Simulation summary

Compound  Symmetry  Method  Remark  Highest phonon wavenumber at q = 0 (without LO–TO splitting) [cm-1]
GdTaO4  P2/c  r2SCAN  without LO-TO splitting  803